Simulation summary

[r2SCAN] ZrMoP(0001) surface (P-62m), outermost layer Mo3P2, subsurface Zr3P: work function = 4.12 eV
[r2SCAN] MoAl3 (C2/m), (312) surface, ending in MoAl3 over MoAl3: work function = 4.41 eV
[r2SCAN] TiAl3 (I4/mmm), (101) surface, ending in half a plane of Al over Al, Al, Ti, Al, Al, Al and Ti: work function = 4.42 eV
[r2SCAN] Mg5In2 (Ibam), (010) surface, ending in Mg over Mg and In: work function = 3.61 eV